r²SCAN with spin–orbit coupling run on KBiMgI6 in P312, trigonal finished: valence-band spin splitting = 140 meV, spin splitting ΔCB = 290 meV
r²SCAN with spin–orbit coupling run on Li3Ca2TaO6 in C2/m, monoclinic finished: valence-band spin splitting = 0.00 meV, spin-splitting parameter α of the valence band = 0.00 eV Å, spin splitting ΔCB = 0.00 meV, SOC-induced spin-splitting parameter α (conduction band) = 0.00 eV Å